TASK predicts that V_O defect in the interface region of a-HfO2 on a-Al2O3 (distance to interface 2 = 5.2 Å, in a-HfO2, Hf coordination number 4) (remark: one site in one model; a metastable level in HSE06; a lower structure may be missing; the same calculation in HSE06 missed its lab check) has a (+2/+1) charge transition level above the a-HfO2 VBM of 3.51 eV.

HISS gives hydrogen interstitial close to the amorphous HfO2/amorphous SiO2 interface (3.8 Å from interface 1 in a-HfO2, bonded to 1 O for q = +1 and to 3 Hf for q = -1) (remark: one site in one model; one charge is only metastable; the same calculation in HSE06 missed its lab check) a (+1/0) charge transition level above the a-HfO2 VBM of 6.67 eV.